Calculated properties

## CsBiTh2S6 (C2/m)
the learned potential PET-MAD, at its own relaxed structure and not DFT's results
MLIP-relaxed volume: 36.61 A^3/atom
formation energy from a machine learning potential at its own optimized geometries: -1.700 eV/atom
energy relative to competing phases from a machine-learning potential at its own optimized geometries: 69 meV atom⁻¹

## Rb2ScReH6 (Fm-3m)
the learned potential PET-MAD, at its own relaxed structure and not DFT's results
MLIP-relaxed volume: 12.91 A^3/atom
formation energy from a machine learning potential at its own optimized geometries: 0.027 eV/atom
energy relative to competing phases from a machine-learning potential at its own optimized geometries: 454 meV atom⁻¹